Simulation summary

IrCo6Ge4 [P3m1, trigonal] / HSE12 (remark: doubtful: the cell isn't fully relaxed) / magnetization M 0.93 μB per atom